Computed values

dicalcium pyrophosphate (C2/m, No. 12) by AM05 -> electron effective mass 0.50 m_e
diiridium trioxide (R-3c, No. 167) by HSE06 hybrid DFT -> electron effective mass 1.85 m_e
Rb₂TlI₃ (Immm, No. 71) by r2SCAN meta-GGA (remark: doubtful) -> electron effective mass 0.48 m_e
KLaSSe (R3m, No. 160) by HSE06 hybrid DFT -> electron effective mass 0.60 m_e
BiNO₂F₆ (Cmmm, No. 65) by r²SCAN-L -> electron effective mass 1.11 m_e
Sr₄O₂IBr₃ (Cm, No. 8) by DFT (PBEsol) -> electron effective mass 0.32 m_e
BaPdO₃ (P6₃mc, No. 186) by LAK -> electron effective mass 1.57 m_e
Rb₂PdOSe (Imm2, No. 44) by DFT (PBEsol) -> electron effective mass 0.89 m_e
Ag₂RaSiS₄ (I-42m, No. 121) by r²SCAN+D3(BJ) -> electron effective mass 0.25 m_e
Cu₂SbAsS₈ (C2, No. 5) by r²SCAN+D3(BJ) -> electron effective mass 0.87 m_e
Zr2SnS2Se4 (P3m1) by TASK -> electron effective mass 0.50 m_e
Cd₄Zn₂STe₅ (P3m1, No. 156) by HSE06 hybrid DFT -> electron effective mass 0.15 m_e
Be₄Te₃O (P-43m, No. 215) by HSE06 hybrid DFT -> electron effective mass 0.40 m_e
AlGa₄N₅ (I4/m, No. 87) by DFT (PBEsol) (remark: doubtful) -> electron effective mass 0.26 m_e
KAgTe (P-6m2, No. 187) by DFT (PBEsol) (remark: doubtful: the gap is so narrow that the bands may be inverted) -> electron effective mass 0.06 m_e
Hf3ZrO8 (P2/m) by r2SCAN meta-GGA (remark: doubtful) -> electron effective mass 0.98 m_e
RbKLi₂Se₂ (P4mm, No. 99) by DFT (PBEsol) -> electron effective mass 0.26 m_e
Sr₄GeS₅ (I4/mmm, No. 139) by r2SCAN meta-GGA -> electron effective mass 0.24 m_e
Be₃Zn₂Se₂Te₃ (R3m, No. 160) by TM -> electron effective mass 0.20 m_e
La₃AlS₆ (P3m1, No. 156) by DFT (PBEsol) -> electron effective mass 1.23 m_e
Li₂AlGaS₃Se (P1, No. 1) by rVV10 -> electron effective mass 0.34 m_e
ZnHg4Se5 (I-4) by HSE06 hybrid DFT (remark: doubtful: the gap is so narrow that the bands may be inverted) -> electron effective mass 0.02 m_e
TiSi₃C₄ (R3m, No. 160) by r²SCAN+rVV10 -> electron effective mass 0.85 m_e
InGaAlN₃ (P3m1, No. 156) by BLYP -> electron effective mass 0.15 m_e
Ca₃BAsO₃ (P6₃/mmc, No. 194) by LMBJ -> electron effective mass 1.20 m_e
tetragonal LiYO₂ by r2SCAN meta-GGA -> electron effective mass 0.49 m_e
BaCaCdTe3 (Cmcm) by DFT-LDA (remark: doubtful) -> electron effective mass 0.21 m_e
magnesite (magnesium carbonate), under biaxial strain of -0.75% in the (0001) plane by GLLB-SC -> electron effective mass 1.90 m_e
Cd₅ZnS₂Te₄ (P3m1, No. 156) by HSE06 hybrid DFT -> electron effective mass 0.13 m_e
zinc silicon nitride (R-3m, No. 166) by DFT (PBEsol) -> electron effective mass 0.43 m_e
Ag2ZnSiS3Se (Cm) by HLE16 -> electron effective mass 0.30 m_e
HfN₂O₆F₂ (P-3m1, No. 164) by r²SCAN+D3(BJ) -> electron effective mass 0.85 m_e